Calculated properties

[r2SCAN+D3(BJ)] Rb3KZn2Ge2 [Pm], neutral H interstitial, 32-atom cell, from the pure elements: defect formation enthalpy ΔH_f = 0.44 eV
[PBEsol] Sc-Rh-In compound Sc2RhIn8 [#123], neutral In monovacancy (site 1 of 3), 33-atom cell, from the pure elements: defect formation enthalpy ΔH_f = 0.74 eV
[r²SCAN] rubidium potassium platinum telluride RbKPtTe2 [#44], neutral Pt monovacancy, 40-atom cell, from the pure elements: defect formation enthalpy ΔH_f = 2.17 eV
[MACE-MPA-0 (machine-learned potential)] magnesium mercury zinc telluride Mg2HgZn3Te6 [#156], neutral Te monovacancy (site 3 of 6), 36-atom cell, from the pure elements: defect formation enthalpy ΔH_f = 1.04 eV